Computed values

r²SCAN run on SnGe2SiO8 in Pmmn finished: directional harmonic mean hole mass ⟨1/m_h*⟩⁻¹ = 1.356 mₑ
PBE+D3(BJ) run on HgZnCd4Mg2Te8 in Imm2, orthorhombic finished: directional harmonic mean hole mass ⟨1/m_h*⟩⁻¹ = 0.150 mₑ
GGA-PBEsol run on GaIn2AlO6 in R3, rhombohedral (remark: doubtful) finished: directional harmonic mean hole mass ⟨1/m_h*⟩⁻¹ = 1.601 mₑ
PBEsol+U run on Cu2LiNaO2 in Immm, orthorhombic finished: directional harmonic mean hole mass ⟨1/m_h*⟩⁻¹ = 3.889 mₑ
GGA-PBEsol run on BiLaBaCl8 in C2, monoclinic finished: directional harmonic mean hole mass ⟨1/m_h*⟩⁻¹ = 1.661 mₑ
r²SCAN run on BN (boron nitride) in Fmm2, orthorhombic, sheet, 3 ML finished: directional harmonic mean hole mass ⟨1/m_h*⟩⁻¹ = 0.710 mₑ
LDA run on Bi4CdCaO12 in Pm, monoclinic finished: directional harmonic mean hole mass ⟨1/m_h*⟩⁻¹ = 2.718 mₑ
PBE+D3(BJ) run on CdI2-type hafnium disulfide, sheet, 3 ML finished: directional harmonic mean hole mass ⟨1/m_h*⟩⁻¹ = 0.278 mₑ
vdW-DF2 run on GaInSc2Si4O14 in C2, monoclinic finished: directional harmonic mean hole mass ⟨1/m_h*⟩⁻¹ = 2.529 mₑ
GGA-PBEsol run on Cd6S3TeSe2 in P31m finished: directional harmonic mean hole mass ⟨1/m_h*⟩⁻¹ = 0.173 mₑ
LDA run on AuI (gold(I) iodide) in P42/ncm, tetragonal, sheet, 3 ML finished: directional harmonic mean hole mass ⟨1/m_h*⟩⁻¹ = 0.383 mₑ
r²SCAN run on Sc4ZnMgS8 in F-43m, cubic finished: directional harmonic mean hole mass ⟨1/m_h*⟩⁻¹ = 0.530 mₑ, E_mix (ref. MgSc2S4 and ZnSc2S4, both Fd-3m) = 1.878 meV atom⁻¹
GGA-PBE run on TaAsO5 in P4/nmm, tetragonal (remark: doubtful) finished: directional harmonic mean hole mass ⟨1/m_h*⟩⁻¹ = 2.931 mₑ
GGA-PBE run on ordered Sc0.5In0.5N in Pmmn, orthorhombic finished: directional harmonic mean hole mass ⟨1/m_h*⟩⁻¹ = 0.581 mₑ
GGA-PBE run on ordered AuBr0.25Cl0.75 in Imm2, orthorhombic finished: directional harmonic mean hole mass ⟨1/m_h*⟩⁻¹ = 0.671 mₑ, E_mix (ref. AuCl and AuBr, both I41/amd) = 0.287 meV atom⁻¹
GGA-PBEsol run on Sn2ZrHfS8 in C2/m, monoclinic finished: directional harmonic mean hole mass ⟨1/m_h*⟩⁻¹ = 0.346 mₑ, E_mix (ref. ZrSnS4 and HfSnS4, both Imma) = 0.137 meV atom⁻¹